DFT results

Within r2SCAN, trigonal VSiC2 [P3m1, trigonal] (no spin) is found to have a cell volume per atom of 11.0 Å3/atom.

Within PBEsol, Mg3AsH3 [Pm-3m] is found to have a cell volume per atom of 16.8 Å3/atom.